First-principles data

## Al7P3Sb2As2 (P1)
vdW-DF-cx results
remark: doubtful: it includes the strain energy of another functional's geometry
formation energy referenced to the C2 phases of Al7P3As4 and Al7P3Sb4: 9.114 meV per atom